DFT results

the (110) beta-mercuric sulfide surface in #216 (film thickness 16.6 Å) was studied in DFT-PBEsol, where its surface energy equals 0.24 J/m².
Within DFT (LDA), the (010) AlIn2As2Sb surface in #44 (film thickness 8.7 Å) (remark: doubtful: it includes the strain energy of another functional's geometry) is found to have a surface energy of 0.66 J/m².
The (100) surface of indium(III) antimonide (InSb) in #44 (film thickness 14.0 Å) was studied in SevenNet-0 (machine-learned potential), where its surface energy equals 0.20 J/m².
Within DFT (LDA), the (101) AlZr2 surface in #140 (film thickness 16.9 Å) (remark: doubtful: it includes the strain energy of another functional's geometry) is found to have a surface energy of 1.87 J/m².
Within MACE-MPA-0 (machine-learned potential), the (010) surface of MgZnO2 in Pmc21 (11.4 Å film) is found to have a surface energy of 0.94 J/m².
Within PET-MAD-S 1.6+D3(BJ) (machine-learned potential), the (11-20) surface of CsRbTiF6 in P3m1 (9.1 Å film) is found to have a surface energy of 0.46 J/m².
Within MACE-MPA-0 (machine-learned potential), the (110) surface of Ti2GaAl in Pmmm (9.3 Å film) is found to have a surface energy of 1.53 J/m².
Within optB88-vdW, the (11-20) surface of SnCdTe2 in R-3m (8.7 Å film) (remark: doubtful: it includes the strain energy of another functional's geometry) is found to have a surface energy of 0.35 J/m².
the (010) marcasite-type iron diselenide surface (film thickness 8.7 Å) was studied in r2SCAN+rVV10 (remark: doubtful: it includes the strain energy of another functional's geometry), where its surface energy equals 1.35 J/m².
Within DFT-PBE, the (100) ordered In0.2Ga0.8P surface in #44 (film thickness 7.9 Å) is found to have a surface energy of 0.68 J/m².
the (100) NbGeSb surface in #129 (film thickness 7.4 Å) was studied in DFT-PBE (remark: doubtful: it includes the strain energy of another functional's geometry), where its surface energy equals 1.44 J/m².
The (0001) surface of iron sesquisulfide (Fe2S3) in #167 (film thickness 7.0 Å) was studied in DFT-PBE (remark: doubtful), where its surface energy equals 0.63 J/m².